Calculated properties

orthorhombic Sr2LaGaS5 (space group Ccce) was studied in r2SCAN meta-GGA, where its density equals 4.13 g/cm³, its energy above competing phases equals 59 meV/atom and its cohesive energy equals 4.79 eV/atom.
monoclinic SrY3HfN5 (space group C2/c) was studied in r2SCAN meta-GGA, where its density equals 6.87 g/cm³, its energy above competing phases equals 14 meV/atom and its cohesive energy equals 6.25 eV/atom.
Within r2SCAN meta-GGA, monoclinic Zr7C2 (space group C2/m) is found to have a density of 6.24 g/cm³, an energy above competing phases of 89 meV/atom, a cohesive energy of 6.52 eV/atom and a states at Fermi level of 0.91 per eV per atom.
Within r2SCAN meta-GGA, tetragonal BaIr2O6 (space group P4/m) is found to have a density of 8.81 g/cm³, an energy above competing phases of 125 meV/atom, a cohesive energy of 5.01 eV/atom and a states at Fermi level of 0.40 per eV per atom.
Measurements on B4C (R-3m) find a density of 2.52 g/cm³ (pore-free) and a cohesive energy of 3020 kJ/mol. Within r2SCAN meta-GGA, monoclinic boron carbide (space group Cm) is found to have a density of 2.54 g/cm³, an energy above competing phases of -42 meV/atom and a cohesive energy of 6.60 eV/atom.
Within r2SCAN+rVV10, orthorhombic CdMnSe2 (space group Pna21) is found to have a density of 5.10 g/cm³, an energy above competing phases of 11 meV/atom and a cohesive energy of 3.36 eV/atom.
Within r2SCAN meta-GGA, triclinic BaSc2Sn3 (space group P-1) is found to have a density of 5.48 g/cm³, an energy above competing phases of 75 meV/atom, a cohesive energy of 3.99 eV/atom and a states at Fermi level of 0.48 per eV per atom.
Within r2SCAN meta-GGA, trigonal YMnScAlO6 (space group P31m) is found to have a density of 4.60 g/cm³, an energy above competing phases of 47 meV/atom and a cohesive energy of 6.48 eV/atom.
Within rev-vdW-DF2, monoclinic Ge2Te3 (space group C2/c) is found to have a density of 5.56 g/cm³ and an energy above competing phases of 95 meV/atom.
Within r2SCAN meta-GGA, Ti2GaB2 (space group P-6m2) is found to have a density of 5.25 g/cm³, an energy above competing phases of 17 meV/atom, a cohesive energy of 5.78 eV/atom and a states at Fermi level of 0.30 per eV per atom.
tetragonal HgBeSe2 (space group I-42d) was studied in r2SCAN+rVV10, where its density equals 6.92 g/cm³, its energy above competing phases equals 31 meV/atom and its cohesive energy equals 3.08 eV/atom.
Within r2SCAN+rVV10, SnNbO3 (space group P-1) (no spin) is found to have a density of 5.96 g/cm³, a cohesive energy of 6.09 eV/atom and a states at Fermi level of 0.081 per eV per atom.
Within r2SCAN+rVV10, monoclinic YAu3O6 (space group C2/c) is found to have a density of 9.70 g/cm³, an energy above competing phases of -8 meV/atom and a cohesive energy of 4.45 eV/atom.
triclinic CuFe2GeC2O4F12 (space group P-1) was studied in r2SCAN+rVV10, where its density equals 3.29 g/cm³, its energy above competing phases equals 29 meV/atom and its cohesive energy equals 4.70 eV/atom.
trigonal NiTiTe4 (space group P-3m1) was studied in r2SCAN+rVV10, where its density equals 6.82 g/cm³, its energy above competing phases equals 2 meV/atom, its cohesive energy equals 3.84 eV/atom and its states at Fermi level equals 0.49 per eV per atom.
When Tl4SnS3 (P4/ncc) is measured, the density is 7.84 g/cm³ (tetragonal). Tl4SnS3 (space group P4/ncc) was studied in r2SCAN+rVV10, where its density equals 7.89 g/cm³, its energy above competing phases equals 28 meV/atom and its cohesive energy equals 3.18 eV/atom.
tetragonal MgRu2Te5 (space group I4/mcm) was studied in r2SCAN+rVV10, where its density equals 7.32 g/cm³, its energy above competing phases equals 343 meV/atom, its cohesive energy equals 3.69 eV/atom and its states at Fermi level equals 0.32 per eV per atom.
hexagonal AlSi2C2N (space group P63mc) was studied in r2SCAN meta-GGA, where its density equals 3.23 g/cm³, its energy above competing phases equals 35 meV/atom and its cohesive energy equals 6.20 eV/atom.
Within r2SCAN meta-GGA, tetragonal Ni5Pd10B2 (space group I4/m) is found to have a density of 10.31 g/cm³ and a cohesive energy of 4.58 eV/atom.
Within r2SCAN meta-GGA, triclinic CaAl2TaS6 (space group P-1) is found to have a density of 3.65 g/cm³, an energy above competing phases of 113 meV/atom and a cohesive energy of 4.89 eV/atom.
Ti5Ge (space group P63/mmc) was studied in r2SCAN meta-GGA, where its density equals 5.18 g/cm³, its energy above competing phases equals 117 meV/atom, its cohesive energy equals 4.77 eV/atom and its states at Fermi level equals 0.86 per eV per atom.
Within r2SCAN+rVV10, monoclinic Al4As2Se3 (space group P21) is found to have a density of 3.80 g/cm³, an energy above competing phases of 14 meV/atom and a cohesive energy of 4.05 eV/atom.
full-Heusler Fe2TaGa was studied in r2SCAN meta-GGA, where its density equals 11.30 g/cm³, its cohesive energy equals 5.18 eV/atom and its states at Fermi level equals 0.399 per eV per atom.
Within r2SCAN meta-GGA, hexagonal YNiAs (space group P63/mmc) is found to have a density of 6.79 g/cm³, an energy above competing phases of 47 meV/atom, a cohesive energy of 5.05 eV/atom and a states at Fermi level of 0.44 per eV per atom.
rhombohedral MnSc2HfSe6 (space group R3) was studied in r2SCAN+rVV10, where its density equals 5.61 g/cm³, its energy above competing phases equals 63 meV/atom and its cohesive energy equals 5.05 eV/atom.
MnAlO2(BO3) (space group P-1) was studied in r2SCAN+U, where its density equals 4.26 g/cm³ and its energy above competing phases equals 9 meV/atom.
Within r2SCAN+rVV10, Ni2N3O3F7 (space group P1) is found to have a density of 3.29 g/cm³, an energy above competing phases of 52 meV/atom and a cohesive energy of 3.78 eV/atom.
Within r2SCAN meta-GGA, orthorhombic KBaNbMoO6 (space group Fddd) is found to have a density of 5.87 g/cm³, an energy above competing phases of 0 meV/atom, a cohesive energy of 5.92 eV/atom and a states at Fermi level of 0.11 per eV per atom.
monoclinic NiVTeS3 (space group P2/m) was studied in r2SCAN+rVV10, where its density equals 4.78 g/cm³, its energy above competing phases equals 44 meV/atom, its cohesive energy equals 4.28 eV/atom and its states at Fermi level equals 0.17 per eV per atom.
Within r2SCAN+rVV10, triclinic ScCrTaO7 (space group P1) is found to have a density of 5.07 g/cm³, an energy above competing phases of 21 meV/atom and a cohesive energy of 6.40 eV/atom.
Within r2SCAN meta-GGA, monoclinic Sr2YBiSe5 (space group C2/m) is found to have a density of 5.04 g/cm³, an energy above competing phases of 17 meV/atom and a cohesive energy of 4.29 eV/atom.
Ag7BiGe3O12 (space group P312) was studied in r2SCAN+rVV10, where its density equals 7.52 g/cm³, its cohesive energy equals 4.02 eV/atom and its states at Fermi level equals 0.056 per eV per atom.